V$_{2}$RhC in R3m by LDA => V/N 10.9 A^3/atom
WVSi$_{2}$ in P4mm by LAK => V/N 13.6 A^3/atom
Ga$_{5}$AlP$_{4}$Sb$_{2}$ in Pmm2 by N12 => V/N 22.4 A^3/atom
BaAgGaGe$_{2}$ in I$\bar{4}$m2 by r2SCAN+SOC => V/N 22.9 A^3/atom
AsCd3ClI2 in Pm, monoclinic by r2SCAN => V/N 35.5 A^3/atom
RbKAgAs in P2$_{1}$/m by PBEsol+D3 => V/N 29.5 A^3/atom
HgSnAs2 in I-42d by r2SCAN => V/N 28.5 A^3/atom
Zr4CO3 in P2/m by HSE06 => V/N 12.1 A^3/atom
YScTe in P4/nmm by SOGGA => V/N 23.9 A^3/atom
AuZn$_{2}$AlTe$_{4}$ in I$\bar{4}$2m by optPBE-vdW => V/N 30.6 A^3/atom
In$_{4}$Sn in C2/m by TM => V/N 25.2 A^3/atom
Ir$_{2}$PdSi$_{2}$ in P4/mbm by r2SCAN => V/N 13.7 A^3/atom